First-principles data

orthorhombic Y₄AsTe₃ (Cmmm)
functional: PBEsol
mass density: 6.221 g/cm3
mean distance to the closest neighbouring atom: 2.914 Å
lattice constant a: 8.585 Å
b lattice parameter: 12.03 Å
c lattice constant: 4.205 Å
avg. NN distance at the Y site (6 neighbors): 3.010 Å

cubic La₃MgN (Pm3̄m)
functional: HSE06
remark: doubtful: the average over energy may be far from the value at the Fermi level itself, and can even change the other way
near-Fermi-level density of states (DOS, window half-width ≈ 0.2 eV): 0.732 states/eV per atom

rhombohedral SrBaTe₂O₈ (R3̄)
functional: HISS+SOC
calculated band gap: 5.68 eV

cubic GaCu₄Sc (F4̄3m)
functional: PET-OMat-S (machine-learned potential)
bulk modulus B_0: 110 GPa

rhombohedral SnRbAs (R3m)
functional: HSE06
remark: without LO-TO splitting
maximum zone-center phonon frequency (no LO-TO splitting): 218 cm-1

Cu3TaS2Te2 (Cmm2), -3% uniaxial strain along [010]
functional: r²SCAN
calculated min. direct gap: 1.698 eV

CaGe2Br6 (R-3m)
functional: SOGGA
calculated min. direct gap: 2.214 eV

rhombohedral Ni₃IrZr₂ (R3̄m)
functional: TM
remark: doubtful: it includes the strain energy of another functional's geometry
formation enthalpy: -0.54 eV per atom

orthorhombic TlAgTe (Pnma), +1.6% biaxial strain in the (001) plane
functional: PET-OMat-S (machine-learned potential)
strain energy per atom: 1.362 meV/atom
mean in-plane stress (negative in compression): 0.464 GPa

tetragonal Al₃Cu₄Mo (P4/mmm)
functional: HSE06
bulk modulus B_0: 143 GPa

cubic RhBa₂ (Fm3̄m)
functional: PBEsol
mass density: 6.276 g/cm3
mean distance to the closest neighbouring atom: 3.189 Å
lattice constant a: 7.366 Å
avg. NN distance at the Ba site (4 neighbors): 3.189 Å

trigonal Zn₃PbSSe₃ (P3m1)
functional: DSH
calculated band gap: 1.76 eV

TiMoC (Pmn21)
functional: BEEF-vdW
near-Fermi-level density of states (DOS, window half-width ≈ 0.2 eV): 0.397 states/eV per atom

tetragonal Pb₂CGe (P4̄m2)
functional: PET-OMat-S (machine-learned potential)
V/N: 25.9 Å³/atom

trigonal Zn₃HgS₃Te (P3m1)
functional: PET-OMAD-S+D3(BJ) (machine-learned potential)
elastic constant C44: 12.96 GPa
Poisson's ratio (Hill): 0.377
longitudinal sound speed in the polycrystalline material: 3.891 km/s
isotropic aggregate V_S: 1.728 km/s
Θ_D (elastic): 208.5 K

monoclinic ZrHf₂S₂Se₄ (C2/m), -3% biaxial strain in the (001) plane, other dimensions held
functional: rVV10
lowest optical-branch frequency at the BZ center (negative for an imaginary mode): 35.25 cm-1

tetragonal Al₂CuPd (P4/mmm)
functional: r²SCAN
basal-plane resistivity scaling figure of merit (ρ_0λ): 10.88 10⁻¹⁶ Ω m²
out-of-plane (c-axis) ρλ product: 11.20 10⁻¹⁶ Ω m²

trigonal In₂TaTi₃C₂ (P3m1)
functional: r²SCAN
phonon-limited basal-plane resistivity at room temperature: 18.10 μΩ cm
phonon resistivity ρ_ph parallel to c at room temperature: 58.02 μΩ cm
λ_ep: 0.293
electron MFP at room temperature: 15.34 nm

monoclinic Zn₄HgSeTe₄ (Cm), +0.75% biaxial strain in the (001) plane
functional: r²SCAN+SOC
calculated min. direct gap: 0.738 eV

rhombohedral PtNa₂I₆ (R3̄)
functional: HSE06+D3(BJ)
elastic constant C13: 12.39 GPa
elastic constant C33: 25.94 GPa
elastic constant C44: 11.95 GPa
Poisson's ratio (Hill): 0.281

R-Nb₂O₅ (C2/m), +5.4% shear strain between [010] and [001]
functional: PBEsol
strain energy per atom: 6.491 meV/atom
shearing stress: 2.767 GPa

ζ′-SnAu₅, +1.5% uniaxial strain along [0001], other dimensions held
functional: PBEsol+D3(BJ)
near-Fermi-level density of states (DOS, window half-width ≈ 0.2 eV): 0.278 states/eV per atom

Mg3Pt3Ge (R-3m)
functional: LDA (VWN)
near-Fermi-level density of states (DOS, window half-width ≈ 0.2 eV): 0.411 states/eV per atom

trigonal MoNbSi₄C₆ (P3m1)
functional: MACE-MPA-0 (machine-learned potential)
remark: doubtful: the cell is unstable against strain in DFT
bulk modulus B_0: 178 GPa

K3RbSnGeAs4 (P1)
functional: PBEsol
directionally averaged hole effective mass (harmonic mean): 1.063 m_0
G_H: 8.21 GPa
Young's modulus (Voigt–Reuss–Hill average): 21.72 GPa
max. Γ phonon freq. (computed cell): 249.4 cm-1
enthalpy of mixing ΔH_mix from the Cm end members K₃RbGe₂As₄ and K₃RbSn₂As₄: 4.202 meV/atom
Poisson's ratio (Hill): 0.324

rhombohedral TlSr₂NaCl₆ (R3)
functional: vdW-DF2
calculated band gap: 4.17 eV

cubic Cu₃SbS₄ (P4̄3m), +2.4% uniaxial strain along [111]
functional: HSE06
strain energy per atom: 3.703 meV/atom
uniaxial normal stress (compression negative): 2.491 GPa

HgBe3S2Se2 (Cmm2)
functional: HSE06
V/N: 18.3 Å³/atom

ZrNi4Sn (F-43m), on the lattice of ZrNi4Zn
functional: r²SCAN+rVV10
calculated band gap: 0.00 eV

hexagonal Al₃Pt₂Y (P6/mmm)
functional: PBEsol
near-Fermi-level density of states (DOS, window half-width ≈ 0.2 eV): 0.410 states/eV per atom
G_H: 74.28 GPa
Young's modulus (Voigt–Reuss–Hill average): 189.5 GPa
elastic constant C11: 214.6 GPa
elastic constant C12: 82.47 GPa
elastic constant C13: 96.16 GPa

WMoSi (Pmmn)
functional: r²SCAN
lattice constant a: 3.163 Å
b lattice parameter: 4.184 Å
c lattice constant: 6.736 Å
mass density: 11.47 g/cm3
mean distance to the closest neighbouring atom: 2.491 Å

Ba2ZnF6 (P-3m1), +1.5% uniaxial strain along [0001]
functional: PBEsol
calculated band gap: 5.78 eV